Relaxed structures from a DFT study of Mg on In's site next to P on In's site in InP (F-43m)

They can include metastable forms, forms that only their symmetry keeps from distorting, and reference structures, such as a clean host or a free molecule. Many lattices were held, and may come from another functional. Learned potentials proposed many of the starting structures, and made any amorphous part.

A supercell with the defect (30 In, 1 Mg and 33 P atoms, charge +1), relaxed in r2SCAN:
64
Lattice="0 0 11.8134 0 11.8135 0 -11.8135 0 0" pbc="T T T"
In -0.02 0.061 0.02
In -2.903 2.93 0.02
In -3.019 8.889 0.015
In -5.887 11.757 0.019
P -10.316 1.474 1.476
P -7.349 4.399 1.495
P -1.482 4.444 1.481
P -10.368 7.412 1.487
P -4.428 7.369 1.48
P -7.404 10.343 1.481
P -1.627 10.499 1.629
P -4.254 1.301 1.652
In -0.021 2.928 2.895
In -5.863 8.909 2.901
P -2.944 11.794 2.944
In -8.843 0.033 2.978
In -5.919 2.909 3.039
In -8.857 5.915 2.967
In -2.957 5.91 2.962
In -0.017 8.886 3.012
P -4.25 10.537 4.244
P -1.644 1.303 4.26
P -10.366 4.395 4.423
P -4.432 4.438 4.429
P -7.347 7.433 4.422
P -1.471 7.368 4.435
P -10.312 10.335 4.433
P -7.366 1.435 4.469
Mg -5.865 0.023 5.884
In -8.848 2.937 5.881
In -3.042 2.91 5.908
In -11.809 5.888 5.915
In -5.916 5.923 5.908
In -8.84 8.871 5.947
In -2.908 8.907 5.859
In -0.02 11.756 5.885
P -10.364 1.469 7.35
P -1.493 4.394 7.348
P -4.425 7.434 7.347
P -7.347 10.368 7.341
P -4.459 1.449 7.379
P -7.382 4.424 7.381
P -10.341 7.374 7.387
P -1.481 10.339 7.405
In -2.971 0.035 8.842
In -5.886 2.944 8.847
In -11.809 2.959 8.842
In -2.958 5.917 8.847
In -5.952 8.876 8.835
In -8.85 11.785 8.842
In -8.856 5.902 8.854
In -11.81 8.857 8.87
P -1.473 1.478 10.324
P -10.336 4.428 10.337
P -7.383 7.377 10.342
P -4.432 10.341 10.312
P -7.351 1.468 10.36
P -4.421 4.405 10.368
P -1.49 7.414 10.37
P -10.372 10.349 10.373
In -8.844 2.959 11.805
In -5.916 5.897 11.812
In 0.001 5.915 11.805
In -8.872 8.858 11.805

A supercell with the defect (30 In, 1 Mg and 33 P atoms, charge +1), relaxed in HSE06:
64
Lattice="0 0 11.8134 0 11.8135 0 -11.8135 0 0" pbc="T T T"
In -0.019 0.062 0.02
In -2.901 2.931 0.021
In -3.021 8.887 0.013
In -5.887 11.756 0.019
P -10.317 1.474 1.476
P -7.349 4.398 1.494
P -1.481 4.445 1.481
P -10.368 7.413 1.488
P -4.428 7.369 1.48
P -7.404 10.343 1.481
P -1.628 10.499 1.628
P -4.254 1.302 1.653
In -0.022 2.928 2.894
In -5.864 8.909 2.9
P -2.941 11.793 2.942
In -8.843 0.033 2.977
In -5.918 2.91 3.042
In -8.857 5.913 2.965
In -2.957 5.91 2.962
In -0.016 8.884 3.013
P -4.247 10.535 4.242
P -1.646 1.302 4.259
P -10.368 4.395 4.423
P -4.432 4.439 4.429
P -7.347 7.432 4.42
P -1.472 7.368 4.435
P -10.313 10.335 4.432
P -7.37 1.438 4.467
Mg -5.867 0.025 5.884
In -8.849 2.937 5.882
In -3.045 2.91 5.91
In -11.809 5.887 5.916
In -5.916 5.925 5.91
In -8.838 8.87 5.945
In -2.906 8.907 5.86
In -0.02 11.754 5.884
P -10.365 1.467 7.349
P -1.494 4.394 7.348
P -4.424 7.434 7.347
P -7.35 10.366 7.342
P -4.458 1.45 7.382
P -7.382 4.424 7.38
P -10.341 7.375 7.386
P -1.48 10.34 7.403
In -2.97 0.035 8.843
In -5.887 2.944 8.85
In -11.809 2.959 8.841
In -2.958 5.916 8.847
In -5.951 8.877 8.835
In -8.849 11.785 8.843
In -8.856 5.903 8.854
In -11.809 8.857 8.87
P -1.473 1.478 10.325
P -10.336 4.429 10.336
P -7.383 7.378 10.342
P -4.432 10.342 10.312
P -7.351 1.467 10.361
P -4.421 4.405 10.369
P -1.49 7.415 10.369
P -10.372 10.349 10.373
In -8.844 2.958 11.805
In -11.812 5.917 11.805
In -5.916 5.896 11.812
In -8.872 8.858 11.806

A supercell with the defect (30 In, 1 Mg and 33 P atoms, charge +1), relaxed in PBEsol:
64
Lattice="0 0 11.8134 0 11.8135 0 -11.8135 0 0" pbc="T T T"
In -0.021 0.061 0.023
In -2.905 2.929 0.022
In -3.022 8.891 0.014
In -5.887 11.758 0.019
P -10.314 1.474 1.476
P -7.351 4.4 1.493
P -1.483 4.446 1.482
P -10.368 7.412 1.486
P -4.428 7.367 1.48
P -7.407 10.344 1.481
P -4.259 1.304 1.649
P -1.62 10.492 1.621
In -0.024 2.926 2.894
In -5.863 8.908 2.898
P -2.942 11.792 2.94
In -8.844 0.034 2.977
In -5.918 2.91 3.038
In -8.858 5.914 2.968
In -2.955 5.912 2.965
In -0.016 8.887 3.011
P -4.25 10.529 4.241
P -1.64 1.307 4.264
P -10.366 4.394 4.423
P -4.432 4.44 4.428
P -7.347 7.433 4.422
P -1.467 7.366 4.438
P -10.309 10.334 4.434
P -7.368 1.437 4.469
Mg -5.86 0.02 5.884
In -8.848 2.938 5.881
In -3.041 2.91 5.906
In -11.807 5.886 5.916
In -5.916 5.924 5.91
In -8.841 8.866 5.948
In -2.907 8.907 5.858
In -0.021 11.756 5.883
P -10.363 1.469 7.349
P -1.493 4.394 7.348
P -4.427 7.435 7.347
P -7.352 10.367 7.342
P -4.457 1.452 7.385
P -7.382 4.424 7.381
P -10.341 7.373 7.389
P -1.48 10.339 7.406
In -2.967 0.036 8.844
In -11.809 2.959 8.841
In -2.956 5.918 8.844
In -5.956 8.876 8.836
In -8.853 11.783 8.844
In -5.885 2.947 8.851
In -8.856 5.901 8.856
In -11.809 8.856 8.871
P -1.472 1.479 10.325
P -10.337 4.429 10.336
P -7.384 7.378 10.343
P -4.434 10.343 10.307
P -7.353 1.468 10.357
P -4.42 4.409 10.368
P -1.491 7.415 10.369
P -10.373 10.349 10.374
In -8.844 2.96 11.804
In -5.916 5.898 11.812
In -0.001 5.916 11.805
In -8.873 8.858 11.805

A supercell with the defect (30 In, 1 Mg and 33 P atoms, charge +1), relaxed in RPBE:
64
Lattice="0 0 11.8134 0 11.8135 0 -11.8135 0 0" pbc="T T T"
In -0.023 0.058 0.023
In -2.908 2.926 0.024
In -3.021 8.893 0.017
In -5.885 11.762 0.022
P -10.314 1.473 1.477
P -7.349 4.398 1.497
P -1.483 4.444 1.482
P -10.369 7.412 1.488
P -4.428 7.368 1.483
P -7.406 10.344 1.482
P -1.628 10.497 1.63
P -4.257 1.302 1.655
In -0.026 2.923 2.898
In -5.863 8.913 2.905
P -2.945 11.795 2.944
In -8.839 0.036 2.98
In -5.918 2.906 3.039
In -8.858 5.914 2.968
In -2.955 5.912 2.965
In -0.018 8.888 3.009
P -4.255 10.541 4.248
P -1.646 1.304 4.261
P -10.366 4.39 4.423
P -4.432 4.439 4.428
P -7.347 7.433 4.422
P -1.47 7.369 4.439
P -10.31 10.336 4.432
P -7.354 1.424 4.48
Mg -5.853 0.012 5.876
In -8.843 2.933 5.879
In -3.043 2.906 5.906
In -11.807 5.886 5.916
In -5.916 5.924 5.91
In -8.838 8.872 5.947
In -2.913 8.912 5.857
In -0.023 11.76 5.882
P -10.363 1.468 7.349
P -1.495 4.392 7.347
P -4.425 7.436 7.348
P -7.337 10.38 7.326
P -4.468 1.44 7.371
P -7.382 4.423 7.381
P -10.34 7.376 7.387
P -1.482 10.341 7.405
In -2.972 0.038 8.84
In -5.886 2.942 8.847
In -11.808 2.96 8.842
In -2.958 5.917 8.845
In -5.956 8.881 8.831
In -8.847 11.784 8.838
In -8.855 5.903 8.855
In -11.811 8.856 8.87
P -1.474 1.478 10.324
P -10.337 4.429 10.336
P -7.382 7.379 10.342
P -4.433 10.343 10.309
P -7.351 1.467 10.359
P -4.42 4.404 10.367
P -1.493 7.416 10.371
P -10.371 10.351 10.371
In -8.844 2.96 11.804
In -5.915 5.896 11.812
In -0.001 5.916 11.805
In -8.873 8.858 11.805
